r2SCAN molecular dynamics predicts that the recoil ejection of OH from the surface of hydroxylated monoclinic HfO2(-111), with 2.3 terminal OH, 2.3 bridging OH and 2.3 H2O per nm² (kick along the outward normal to the group OH as a whole, which has 1 O-Hf bond to the surface and whose O lies 0.56 Å below the highest atom, 1.31 nm² cell at 0 K, one trajectory after a recoil of 8.088 eV) (remark: the fragment may still share charge with the slab where its flight was stopped) has a mag. moment on the OH (atomic spheres, 5.74 fs) of 0.00 μB, a mag. moment on the OH (atomic spheres, 11.95 fs) of 0.00 μB, a mag. moment on the OH (atomic spheres, 17.64 fs) of 0.00 μB, a mag. moment on the OH (atomic spheres, 25 fs) of 0.00 μB, a mag. moment on the OH (atomic spheres, 32.88 fs) of 0.00 μB and a mag. moment on the OH (atomic spheres, 41.33 fs) of 0.00 μB.